Simulation summary

a slab model of the orthorhombic Pca21 HfO2 (001) surface (free-standing, 12 cation layers) (bulk P ∥ c, clean slab, +/− faces set by P as cut) was studied in r2SCAN+rVV10 (remark: not checked against measurements), where its parent-crystal ΔE vs. bulk monoclinic (P21/c) equals 44.8 meV per cation.